DFT results

| Crystal | System | Functional | Result |
|---|---|---|---|
| initial intermediate in the scission of the Si-N bond of Si(NH2)2(OH)-NHSiH3, a molecular model of silicon nitride, by H3PO4(aq) | 4 further explicit waters, etchant at 1 mol/L, associative path; at this point: adduct | ωB97M-V/SMD//B3LYP-D4 | Si-N Wiberg bond order (bond to the leaving group) 0.77; intrinsic atomic orbital charge on the central Si 1.76 e; intrinsic atomic orbital charge on the leaving N -1.18 e |
| the third transition state in the aqueous cleavage of the Si-N bond of SiCl(OH)2-NHSiH3 (a cluster model of nitride with leftover Cl) by two HF | 3 further explicit waters, etchant at 1 mol/L, its parts already together, associative path; at this point: Si-N breaks | ωB97M-V/SMD//B3LYP-D4 | Si-N Wiberg bond order (bond to the leaving group) 0.13; intrinsic atomic orbital charge on the central Si 1.80 e; intrinsic atomic orbital charge on the leaving N -1.00 e |
| TS3 of the aqueous SiF3-NHSi(NH2)3 + HF reaction (Si–N cleavage, cluster model of SiN_x) | 3 further explicit waters, etchant at 1 mol/L, associative path; at this point: 2 H transfers | ωB97M-V/SMD//B3LYP-D4 | Si-N Wiberg bond order (bond to the leaving group) 0.51; intrinsic atomic orbital charge on the central Si 1.96 e; intrinsic atomic orbital charge on the leaving N -1.07 e |
| first intermediate in the aqueous cleavage of the Si-N bond of Si(NH2)2-NH in the ring Si(NH2)2NH(SiH2NH)3 (a cluster model of silicon nitride) by water (helped by H3PO4) | 3 further explicit waters, etchant at 1 mol/L, associative path; at this point: adduct | ωB97M-V/SMD//B3LYP-D4 | Si-N Wiberg bond order (bond to the leaving group) 0.64; intrinsic atomic orbital charge on the central Si 1.71 e; intrinsic atomic orbital charge on the leaving N -1.15 e; Si-O Wiberg bond order (new bond) 0.47 |
| first intermediate of Si-N bond rupture in Si(NH2)2(OH)-NHSiH3 (cluster representation of silicon nitride) by F⁻ in water | 2 further explicit waters, etchant at 1 mol/L, associative path; at this point: adduct | ωB97M-V/SMD//B3LYP-D4 | Si-N Wiberg bond order (bond to the leaving group) 0.70; intrinsic atomic orbital charge on the central Si 1.78 e; intrinsic atomic orbital charge on the leaving N -1.19 e; Si-F Wiberg bond order (new bond) 0.41 |
| the second transition state in the aqueous cleavage of the Si-N bond of SiF3-NHSiF3 (a cluster model of silicon nitride) by HF | 3 further explicit waters, etchant at 1 mol/L, associative path; at this point: Si-O forms | ωB97M-V/SMD//B3LYP-D4 | Si-N Wiberg bond order (bond to the leaving group) 0.69; intrinsic atomic orbital charge on the central Si 2.00 e; intrinsic atomic orbital charge on the leaving N -1.22 e; Si-O Wiberg bond order (forming bond) 0.08 |
| intermediate 3 for water attack on the Si–N bond of Si(NH2)(OH)2–N(SiH3)2 (model cluster for SiNₓ) with NH3 assistance, in water | 3 further explicit waters, etchant at 1 mol/L, associative path; at this point: adduct | ωB97M-V/SMD//B3LYP-D4 | Si-N Wiberg bond order (bond to the leaving group) 0.38; intrinsic atomic orbital charge on the central Si 1.83 e; intrinsic atomic orbital charge on the leaving N -1.13 e |
| second intermediate of the Si(NH2)3–N(CH3)SiH3 cluster (modelling SiCN) during hydrolytic cleavage of its Si–N bond in water | 3 further explicit waters, in pure water, associative path; at this point: adduct | ωB97M-V/SMD//B3LYP-D4 | Si-N Wiberg bond order (bond to the leaving group) 0.68; intrinsic atomic orbital charge on the leaving N -1.03 e; Si-O Wiberg bond order (new bond) 0.77 |